Hf2Y3CsO9 (R-3m); HSE06; computed electronic band gap: 4.28 eV